Simulation summary

At the r2SCAN level, tetragonal NbW4 (I4/m, No. 87) shows a shear modulus μ of 133 GPa and a Young modulus of 346 GPa.
According to r2SCAN, Zr3Nb8C7 (P-3m1) has a shear modulus μ of 132 GPa and a Young modulus of 331 GPa.
According to r2SCAN+rVV10, BiZn7O3F13 (P21) has a shear modulus μ of 38 GPa and a Young modulus of 102 GPa.
According to r2SCAN+rVV10, TlHf2Se4 (Cmcm) has a shear modulus μ of 20 GPa and a Young modulus of 50 GPa.
At the r2SCAN level, orthorhombic MoPd2 (Immm, No. 71) shows a shear modulus μ of 105 GPa and a Young modulus of 274 GPa.
According to r2SCAN+rVV10, orthorhombic Pr2ZrS5 (Pnma, No. 62) has a shear modulus μ of 43 GPa and a Young modulus of 111 GPa.
According to r2SCAN, monoclinic K3Bi2(PO4)3 (C2/c, No. 15) has a shear modulus μ of 34 GPa and a Young modulus of 84 GPa.
At the r2SCAN level, K23Tl(CN2)12 (Cm) shows a shear modulus μ of 13 GPa and a Young modulus of 36 GPa.
At the r2SCAN+rVV10 level, Hg3Cd2Be5Te10 (I-42d) shows a shear modulus μ of 25 GPa and a Young modulus of 64 GPa.
According to r2SCAN+U, rhombohedral TiGeO3 (R-3, No. 148) has a shear modulus μ of 24 GPa and a Young modulus of 60 GPa.
According to r2SCAN+rVV10, cubic Eu2RuH6 (Fm-3m, No. 225) has a shear modulus μ of 34 GPa and a Young modulus of 86 GPa.
At the r2SCAN level, Ta10Nb5HgBi2 (P4/mmm) shows a shear modulus μ of 30 GPa and a Young modulus of 80 GPa.
According to r2SCAN+rVV10, orthorhombic Ta10As3Se2 (Cmme, No. 67) has a shear modulus μ of 80 GPa and a Young modulus of 188 GPa.
According to r2SCAN+rVV10, trigonal CsAlWSi2N5 (P3, No. 143) has a shear modulus μ of 21 GPa and a Young modulus of 54 GPa.
According to r2SCAN, orthorhombic TiV2Tc2Ru (Cmmm, No. 65) has a shear modulus μ of 127 GPa and a Young modulus of 328 GPa.
According to r2SCAN, orthorhombic LiCuZnAl2Se2S3 (C222_1, No. 20) has a shear modulus μ of 29 GPa and a Young modulus of 76 GPa.